DFT results

We ran r²SCAN+rVV10 on adsorbed B2H6 on hydroxylated bixbyite-type Y2O3(111), 3.1 bridging OH/nm² (molecular adsorbate, areal density 0.52 nm⁻²) (remark: at best metastable, as a reacted form is lower in r2SCAN+rVV10) and found that its shortest bond from adsorbate H to surface Y is 2.76 angstrom and its largest Δd(B-H) on adsorption is 0.015 angstrom.